Compound  Symmetry  System  Theory  Remark  Result  experimental value
Ca3VCAs2  P-6m2  Sb replacing vanadium (Sb_V), site fraction 1/4  GGA-PBE  -  density of states within about 0.4 eV of the Fermi level 0.531 states/eV per atom; spin polarisation near the Fermi level 13.95 %; net spin moment of the cell 5.56 μB; largest spin moment on one atom 2.098 μB  -
In3GaSe5S  P1  -  DFT-LDA  -  energy of mixing from In3GaS6 and In3GaSe6 in the R3 structure 3.305 meV/atom  -
Ti4Al3Si5  Cm  -  GGA-PBE  doubtful: it includes the strain energy of another functional's geometry  energy of mixing from TiSi2 and TiAl2 in the Cmcm structure -11.11 meV/atom  -
TaNO  C2/m  (1 0 0) surface, 18.6 Å slab  PW91  -  ionization potential 6.9 eV  -
SrLaGaO4  Imm2  neutral Ga antisite on the Sr site (GaSr), 35-atom supercell at -1.5% equibiaxial strain parallel to (100), pure elements as reservoirs  PET-OMat-S (machine-learned potential)  -  defect formation energy 4.4 eV  -
Pt2Pd  P-3m1  -  GGA-PBE  -  lattice constant a 2.791 Å; lattice constant c 6.878 Å  -
Cu2SeBr  R3m  -  GGA-PBEsol  -  energy of formation -0.2 eV per atom  -
β-Mg2Si  -  P replacing Si (PSi), site fraction 1/8  DFT-LDA  -  calculated gap between filled and empty levels 0.000 eV  -
diaboleite (H4Pb2CuO4Cl2)  -  -  PBE+U  -  calculated band gap 1.8 eV  -
beta-GaSe  P63/mmc  sheet, 1 layer  r2SCAN+D4  -  hole mass (harmonic mean over directions) 2.702 m_e  -
ScGa2Al3N6  C2/m  neutral N vacancy (site 2 of 2), 36-atom cell, from the pure elements  r2SCAN+SOC  doubtful: it includes the strain energy of another functional's geometry  defect formation energy 4.5 eV  -
TaWN2  Cm  (0 1 0) surface, 7.6 Å slab  GGA-PBEsol  -  density of states within about 0.2 eV of the Fermi level 0.363 states/eV per atom  -
Ga5Sb4Bi  R3m  (11-20) surface, 8.9 Å film  GGA-PBE  -  ionization potential 4.4 eV  -
HfSSe  C2/m  two-dimensional structure, 3-layer slab  HSE06@PBE  -  calculated band gap 1.4 eV  -
Al5InAs6  Cm  (0 1 0) surface, 18.3 Å slab  GGA-PBEsol  -  electron affinity 4.4 eV  -
natisite-type Li2TiGeO5  -  Bi replacing Ge (BiGe), site fraction 1/4  GGA-PBEsol  -  net spin moment of the cell 1 μB; largest spin moment on one atom 0.159 μB  -
TiGeSi  Fdd2  (1 0 0) surface, 7.3 Å slab  GGA-PBE  -  work function 4.0 eV  -
Na2H6SnO6  R-3  two-dimensional structure, 1L  PBE0@PBE  -  calculated smallest direct gap 6.406 eV  -
PbCdSeTe  R3m  (11-20) surface, 4.4 Å slab  DFT-LDA  -  electron affinity 3.4 eV  -
CuCo2BiO4  P-1  Pd replacing Cu (PdCu), site fraction 1/4  GGA-PBEsol  doubtful  density of states within about 0.4 eV of the Fermi level 0.354 states/eV per atom  -
Pb4SnSe3Te2  R3m  (11-20) surface, 8.9 Å slab  GGA-PBE  -  mean distance to the nearest neighbour 2.922 Å; distance between the film's outermost nuclei 7.305 Å; shortest distance between two atoms 2.766 Å  -
zinc-blende NbN  F-43m  (110) surface, 16.8 Å film  DFT-LDA  -  work function 4.5 eV  NbN (phase not stated): work function = 3.92 eV
Mo3B2  P4/mbm  Ga replacing B (GaB), site fraction 1/12  r2SCAN+SOC  doubtful: it includes the strain energy of another functional's geometry  substitution energy 2.1 eV  -
InAl2P3  P3m1  (11-20) surface, 7.9 Å film  PBE+D3(BJ)  doubtful: it includes the strain energy of another functional's geometry  surface energy 1.0 J/m²  -
LiInAsCl  R3m  (11-20) surface, 4.2 Å slab  GGA-PBEsol  -  calculated band gap 2.1 eV  -
rock-salt HfN  -  -  GGA-PBE  -  lattice constant a 4.547 Å  a = 4.51 Å (cubic, powder)
BaSi2  P6/mmm  (11-20) surface, 10.2 Å slab  optB88-vdW  doubtful: it includes the strain energy of another functional's geometry  surface energy 0.4 J/m²  -
In2GaAlAs4  Cm  -  GGA-PBEsol  -  bulk modulus 63 GPa  -
CsRbSnI6  F-43m  -  PET-MAD-S 1.6 (machine-learned potential)  -  energy of formation -1.2 eV per atom  -
GaBAs2  R3m  neutral Ga antisite on the As site (GaAs) (next to 1 B), supercell of 28 atoms  PBE+D3(BJ)  -  net spin moment of the cell 0.001 μB; largest spin moment on one atom 0.000 μB  -
C14 ScFe2  P63/mmc  Cu substituting for Fe (site 1 of 2), 12.5% Cu  GGA-PBEsol  -  lattice constant a 4.820 Å; lattice constant c 8.025 Å; mean distance from the doped site to its 6 nearest neighbours 2.488 Å; change in volume per atom 1.153 %  -
MnBi  P63/mmc  (11-20) surface, 8.4 Å slab  MS2  -  work function 4.2 eV  -